Crystal; Space group; Case; Theory; Result
SnGe3Pb6; I-4m2, tetragonal; -; BLYP; density of states within about 0.2 eV of the Fermi level 0.214 states/eV per atom
SnPb4S2Te3; I4mm; -1.6% biaxial strain in the (001) plane; HSE06; strain normal to the (001) plane 0.627 %
CoTiGe; P-62m, hexagonal; +0.8% uniaxial strain along [0001]; PBEsol; mean transverse strain -0.281 %
Au2NiPd3; P4/mmm, tetragonal; -; PBEsol+SOC; net magnetic moment 0.22 μB/atom